DFT results

1. Ni3IrGe2Si2 (space group Pm): RPBE DOS near EF (about ±0.2 eV) 0.282 states/eV per atom
2. ThSb2 (space group P4/nmm): r2SCAN DOS near EF (about ±0.2 eV) 0.362 states/eV per atom
3. B2 TiRh (space group Pm-3m): LDA DOS near EF (about ±0.2 eV) 1.402 states/eV per atom
4. Y2NP (space group R-3m), [1-100] axis strained uniaxially by +1.6%: LDA DOS near EF (about ±0.2 eV) 0.132 states/eV per atom
5. Hg2TeS (space group R-3m): PBE DOS near EF (about ±0.2 eV) 0.497 states/eV per atom, mean Fermi velocity ⟨vF⟩ 5.213 10⁵ m/s
6. TiVSi4 (space group Amm2): revTPSS DOS near EF (about ±0.2 eV) 0.509 states/eV per atom
7. L10 PtPd (space group P4/mmm), +1.5% biaxial strain in the (001) plane, other dimensions held: PBE DOS near EF (about ±0.2 eV) 1.964 states/eV per atom, mean Fermi velocity ⟨vF⟩ 3.100 10⁵ m/s, E_strain 9.406 meV per atom, average in-plane normal stress (+ tensile, − compressive) 6.137 GPa
8. TiWRu2 (space group P4/mmm), -3% biaxial strain in the (001) plane: PBE DOS near EF (about ±0.2 eV) 0.682 states/eV per atom, mean Fermi velocity ⟨vF⟩ 4.996 10⁵ m/s, average in-plane normal stress (+ tensile, − compressive) -10.37 GPa
9. AgAl (space group Pm-3m): AM05 DOS near EF (about ±0.2 eV) 0.448 states/eV per atom, mean Fermi velocity ⟨vF⟩ 8.453 10⁵ m/s
10. marcasite CrSb2, lattice parameters set to NiSb2 values: vdW-DF-C09 DOS near EF (about ±0.2 eV) 0.606 states/eV per atom, spin polarisation near the Fermi level 20.36 %, maximum site-projected spin moment 2.520 μB [measured: unstrained CrSb2 (marcasite/loellingite type, Pnnm): ordered moment 1.94 μB (for Cr, 4 K, neutron diffraction)]
11. CuCdO2 (space group P4/mmm), lattice parameters set to CaCuO2 values: AM05 DOS near EF (about ±0.2 eV) 0.198 states/eV per atom, mean Fermi velocity ⟨vF⟩ 5.997 10⁵ m/s
12. CuNi3In2 (space group P-6m2), -0.5% biaxial strain in the (0001) plane: PBE DOS near EF (about ±0.2 eV) 0.507 states/eV per atom